Calculated properties

Compound, Symmetry, System, Theory, Work function φ [eV]
Mo-Pd compound MoPd7, C2/m, (001)-oriented surface, r²SCAN, 4.60
Zr2GeAs3(001) surface, P-4m2, -, r²SCAN, 5.32
Mg3InN (magnesium indium nitride), Pm-3m, (111)-oriented surface, r²SCAN, 4.13
Tl2Cu2SnTe4 (thallium copper tin telluride), Ibam, (001)-oriented surface, r²SCAN, 3.57
Sr-Au-Bi compound Sr2Au3Bi, Pmmn, (120)-oriented surface, r²SCAN, 3.42
Mg2RhGe, P63/mmc, (0001) surface, r²SCAN, 2.72
NbRhSi (niobium rhodium silicide), Pnma, (210)-oriented surface, r²SCAN, 4.63
MnAl2Si (manganese aluminum silicide), P63/mmc, (10-10)-oriented surface, r²SCAN, 4.53
cubic Laves phase ZrW2(100) surface, -, -, r²SCAN, 3.94
Zr4GaC2 (zirconium gallium carbide), Cmcm, (023)-oriented surface, r²SCAN, 3.54
MnP-type PdGe(001) surface, Pnma, -, PBEsol, 4.54
Sm-Rh-Cu compound Sm2RhCu, P21/m, (20-1)-oriented surface, r²SCAN, 2.82